When orthorhombic AgAl$_2$LaPt$_2$ (Cccm) is calculated with r²SCAN, the mean bond length at the Pt site for 8-fold coordination is 2.712 angstrom.